Simulation summary

HSE06+D3(BJ) predicts that Rb substituting for Ba in BaSbSe₂F (space group #14) (substitution level 1/8) has a calculated maximum bandgap in the neighbourhood of the Fermi energy of 1.764 eV and a calculated ε(lowest unoccupied) − ε(highest occupied) of 0.000 eV.

PBEsol+D3(BJ) predicts that a neutral Zn-site vacancy (site 4 of 4) in Zn₂SSe (space group #26) (calculated in a cell of 32 atoms) has a calculated maximum bandgap in the neighbourhood of the Fermi energy of 1.848 eV and a calculated ε(lowest unoccupied) − ε(highest occupied) of 0.000 eV.

DFT-PBEsol predicts that a neutral F-site vacancy (site 2 of 2) in AgVF₆ (space group #132) (calculated in a cell of 32 atoms) has a calculated maximum bandgap in the neighbourhood of the Fermi energy of 1.217 eV and a calculated ε(lowest unoccupied) − ε(highest occupied) of 0.000 eV.

DFT-PBEsol predicts that Sc substituting for Ga (site 2 of 2) in monoclinic Ga₂Se₃ (substitution level 1/20) has a calculated maximum bandgap in the neighbourhood of the Fermi energy of 1.170 eV and a calculated ε(lowest unoccupied) − ε(highest occupied) of 1.170 eV. Experimentally, undoped Ga2Se3 (β, Cc) has a band gap of 1.96 eV (300 K, indirect, electroabsorption).

rVV10 gives BiSeI (space group #11) a calculated maximum bandgap in the neighbourhood of the Fermi energy of 1.050 eV and a calculated ε(lowest unoccupied) − ε(highest occupied) of 1.050 eV. When BiSeI (Pnma) is measured, the optical gap is 1.32 eV (light polarised E perpendicular to c).

DFT-HSE06 predicts that Cs substituting for Rb in Rb₂PdCl₄F₂ (space group #12) (substitution level 1/8) has a calculated maximum bandgap in the neighbourhood of the Fermi energy of 2.658 eV and a calculated ε(lowest unoccupied) − ε(highest occupied) of 2.658 eV.

evGW@r²SCAN predicts that CaCo₂P₂ (space group #154) has a calculated maximum bandgap in the neighbourhood of the Fermi energy of 0.622 eV and a calculated ε(lowest unoccupied) − ε(highest occupied) of 0.622 eV.

DFT-HSE06 gives a neutral Se-site vacancy (site 3 of 3) in Cd₇Se₅Te₂ (space group #119) (calculated in a cell of 28 atoms) a calculated maximum bandgap in the neighbourhood of the Fermi energy of 1.148 eV and a calculated ε(lowest unoccupied) − ε(highest occupied) of 1.148 eV.